InGaAs2 [Cm] | SCAN+rVV10 | mixing energy relative to InAs and GaAs in the P63mc structure: 9.701 meV per atom